La₃RhAu (Cmcm, no. 63)
functional: BEEF-vdW
density of states within about 0.2 eV of the Fermi level: 0.992 states/eV per atom

YGe (I4₁/amd, no. 141), (001) surface, 21.3 Å slab
functional: r²SCAN+rVV10
density of states within about 0.2 eV of the Fermi level: 0.648 states/eV per atom

NiAgCu₂In₂ (P3m1, no. 156), (11-20) surface, 8.8 Å slab
functional: optPBE-vdW
density of states within about 0.2 eV of the Fermi level: 0.437 states/eV per atom

Ta2WN3 (P-6m2), (11-20) surface, 7.3 Å film
functional: DFT (r2SCAN)
density of states within about 0.2 eV of the Fermi level: 0.394 states/eV per atom

YRh₂GaSi (P4/nmm, no. 129)
functional: DFT (LDA)
density of states within about 0.2 eV of the Fermi level: 0.624 states/eV per atom

V5Mo7 (C2/m), (100) surface, 19.4 Å film
functional: hybrid DFT (HSE06)
density of states within about 0.2 eV of the Fermi level: 0.562 states/eV per atom

ZrTiSi (I4/mmm, no. 139), (001) surface, 14.7 Å slab
functional: DFT (r2SCAN)
density of states within about 0.2 eV of the Fermi level: 1.031 states/eV per atom

PtSTe (P2₁/m, no. 11), (001) surface, 13.4 Å slab
functional: TM
density of states within about 0.2 eV of the Fermi level: 0.289 states/eV per atom

Ag₃AuSe₂ (R32, no. 155)
functional: DFT (LDA)
density of states within about 0.2 eV of the Fermi level: 0.067 states/eV per atom

MgZrNi₂ (Amm2, no. 38), (010) surface, 5.0 Å slab
functional: DFT (LDA)
density of states within about 0.2 eV of the Fermi level: 0.897 states/eV per atom

LaSb (P4/mmm, no. 123)
functional: DFT-PBEsol
remark: doubtful
density of states within about 0.2 eV of the Fermi level: 0.472 states/eV per atom
mean Fermi velocity: 3.848 10⁵ m/s

ZnInF₆ (R-3, no. 148), (11-20) surface, 13.2 Å slab
functional: r²SCAN+rVV10+SOC
density of states within about 0.2 eV of the Fermi level: 0.801 states/eV per atom

SnSi3C (Imm2), (010) surface, 5.6 Å film
functional: DFT (r2SCAN)
density of states within about 0.2 eV of the Fermi level: 0.310 states/eV per atom

Ni₈SnAs₂ (P-1, no. 2), (001) surface, 6.0 Å slab
functional: HSE12s
density of states within about 0.2 eV of the Fermi level: 0.495 states/eV per atom

Pd₄Ag (R-3m, no. 166), (10-11) surface, 9.5 Å slab
functional: r²SCAN+SOC
density of states within about 0.2 eV of the Fermi level: 1.580 states/eV per atom

L12 Pt₃In, (111) surface, 9.2 Å slab
functional: r²SCAN+D3(BJ)+SOC
density of states within about 0.2 eV of the Fermi level: 0.840 states/eV per atom

Mg₄Rh₂Ag₃ (P-3m1, no. 164)
functional: r²SCAN+rVV10
density of states within about 0.2 eV of the Fermi level: 0.302 states/eV per atom

AuCu₅ (Cmmm, no. 65), (100) surface, 9.2 Å slab
functional: WC
remark: doubtful: the k-mesh, or the interpolation on it, may be too coarse
density of states within about 0.2 eV of the Fermi level: 0.419 states/eV per atom

HfNb₂VN₄ (P3m1, no. 156), (11-20) surface, 7.4 Å slab
functional: DFT (r2SCAN)
remark: doubtful
density of states within about 0.2 eV of the Fermi level: 0.337 states/eV per atom
spin polarisation near the Fermi level: 14.21 %

LaZnSi (I41md), (110) surface, 7.5 Å film
functional: HISS
density of states within about 0.2 eV of the Fermi level: 0.420 states/eV per atom

Ba₂Cu₃BiO₆ (P4/mmm, no. 123), (101) surface, 3.7 Å slab
functional: hybrid DFT (HSE06)
density of states within about 0.2 eV of the Fermi level: 0.591 states/eV per atom

Zr₃Sn (Cmcm, no. 63), (001) surface, 5.1 Å slab
functional: DFT (r2SCAN)
density of states within about 0.2 eV of the Fermi level: 1.154 states/eV per atom

Y2PTe (R-3m), (11-20) surface, 6.1 Å film
functional: r²SCAN+SOC
remark: doubtful
density of states within about 0.2 eV of the Fermi level: 0.374 states/eV per atom

IrNiSe₄ (C2/m, no. 12), nanosheet, 1 layer thick
functional: DFT (LDA)
density of states within about 0.2 eV of the Fermi level: 0.596 states/eV per atom